Calculated properties

[transition-state theory on rev-vdW-DF2//r2SCAN+rVV10] fluorine-functionalized amorphous SiO2 at a coverage of 4.1 F/nm², reaction aniline → NHPh* + H* (by N-H scission, opening one of the surface's Si-O bonds), 1.45 nm² cell, gas at 10 Pa (remark: this method missed its lab check on sticking probabilities; one patch of a glass that a learned potential made; the product can fall back, so it assumes a further step that takes 1 s; the slab has a lower form; with estimated vibrations): log10 of net reaction events per site per second at 150 °C, disregarding competing reactions = -11.7, log10 of net reaction events per site per second at 250 °C, disregarding competing reactions = -12.2, log10 of net reaction events per site per second at 350 °C, disregarding competing reactions = -12.5, log10 of net reaction events per site per second at 450 °C, disregarding competing reactions = -12.7
[harmonic transition-state theory on optB88-vdW//rev-vdW-DF2] the reaction HCOOH* → HCOO* + H* on Ni(111) (remark: the same calculation in rev-vdW-DF2 missed its lab check on barriers): decadic logarithm of the forward rate coefficient in s⁻¹ at 200 °C = 10.8, decadic logarithm of the forward rate coefficient in s⁻¹ at 300 °C = 11.2, decadic logarithm of the forward rate coefficient in s⁻¹ at 400 °C = 11.5, log10 of the reverse rate constant in s⁻¹ at 300 °C, per site at unit coverages = 4.8, log10 of the reactive sticking coefficient at 300 °C = -0.1
[r2SCAN] amorphous InGaZnO4 generated with a cooling rate of 3 K/ps, Ga atom (bonded to 4 O; 3.82 Å from the defect) at an O vacancy holding one H (charge -1; as H on metal; the missing O was bonded to 1 In, 1 Ga and 1 Zn; nearest metals In at 1.7 Å, Ga at 1.8 Å, Zn at 2.1 Å, Zn at 2.8 Å and Ga at 3.1 Å) (remark: not checked against measurements; a learned potential made the glass; metals trap two of the electrons, and in HSE06 such forms are almost never as stable as charge +1; without the cell's charged background, about 0.2 eV higher per unit of positive charge; with the core hole its sign may differ): Ga 1s binding energy shift in the initial-state approximation, relative to the Ga mean in the pristine film = 0.02 eV, Ga 1s BE shift (initial state only, same atom, defective minus pristine) = 0.05 eV
[ωB97M-V//r2SCAN+rVV10] amorphous HfO2 with 6.7 OH/nm², reaction O-H* + Hf(OtBu)4 → O-Hf(OtBu)3* + tBuOH (Hf(OtBu)4 = tetrakis(tert-butoxo)hafnium), 2.39 nm² cell (remark: not checked against measurements; includes a surface proton's move; one patch of a glass that a learned potential made): ΔE, separated reactants → adsorbed products = -2.31 eV, energy of the separated products relative to the separated reactants = -1.38 eV, product desorption energy = 0.93 eV
[r2SCAN on r2SCAN+rVV10 geometries] adsorbate-free Cu(111), C atom (in C4H13AlN; bonded to 3 H and C) of reacted AlH3(NEtMe2) (split into C4H13AlN (on Cu) and H (on Cu)), coverage 1.14 per nm² (remark: other products may be lower; the hole is probably overscreened in this small cell): QTAIM charge of C in the presence of the core hole, including the hole's charge = -1.14 e, increase in the adsorbate's Bader electron population with the core hole (an overestimate of the charge transfer) = 0.46
[harmonic transition-state theory on r2SCAN+rVV10//rev-vdW-DF2] surface reaction MoI2_ads → MoI_ads + I_ads on Mo(110) with 10.7 × 10¹⁴ cm⁻² of preadsorbed N, 1.12 nm² cell (remark: the same calculation in rev-vdW-DF2 missed its lab check on clean surfaces' barriers; the surface itself rearranges; the layer has a lower arrangement that the search missed; the barrier may be too high, as the path starts above the reactants' lowest state; the layer rearranges into a higher form than its reference, and a lower one may exist): decadic logarithm of the forward rate coefficient in s⁻¹ at 200 °C = -2.7, decadic logarithm of the forward rate coefficient in s⁻¹ at 300 °C = -0.1, decadic logarithm of the forward rate coefficient in s⁻¹ at 400 °C = 1.8
[r2SCAN+rVV10] amorphous Si3N4 with 4.3 NH2 and 4.3 NH per 100 Å² of surface, reaction N-H* + MoCl5 → N-MoCl4* + HCl at a full inhibitor layer of 1,2,4-triazole (bound by triazole + NH2* → C2H2N3* + NH3; 3.4 per nm²), less one molecule per cell,, 1.16 nm² cell (remark: an unconfirmed saddle; one patch of a glass that a learned potential made; the slab has a lower form): QTAIM charge of the reacting H atom at the transition state = 0.38 e, QTAIM charge of the reacting Mo atom at the transition state = 2.12 e, QTAIM charge of the reacting Cl atom at the transition state = -0.39 e
[ωB97M-V//r2SCAN+rVV10] H–Si(110) (every top-layer Si singly H-terminated), reaction Si2H6 → SiH2(SiH3)* + H* (opening one of the surface's Si-Si bonds), 1.25 nm² cell (remark: not checked against measurements): ΔE, separated reactants → adsorbed products = 0.69 eV
[r2SCAN] hcp Os (11-26)[1-100] symmetric tilt grain boundary: r_max of interstitial sites (site centre to nearest nucleus) = 2.08 Å
[r2SCAN+rVV10] HNMe2 adsorbed on amorphous Al2O3 with 7.2 F per nm², coverage 0.90 per nm², intact (remark: one small patch, and a learned potential made the glass; the surface is metastable, as it has a lower form): shortest adsorbate–surface N–Al distance = 2.01 Å, largest C-N bond length change, adsorbed minus free molecule = 0.037 Å, largest C-H bond length change, adsorbed minus free molecule = -0.011 Å
[r2SCAN] Cu solute at the (21-31) twin boundary in hexagonal close-packed Ru, substituting on the most compressed Ru site, one solute atom per 0.93 nm² (remark: this method missed its lab check): E_seg vs. substitutional solute in bulk Ru (E_seg < 0: segregation favored) = -0.39 eV
[HSE06-D3//r2SCAN+rVV10] TiCl4 adsorbed on Si0.5Ge0.5(100)-(2×1), with one Cl on each dimer atom, coverage 0.82 per nm², intact (remark: not checked against measurements; one random arrangement of the alloy): adsorbate binding energy E_b (more negative = stronger binding) = -0.41 eV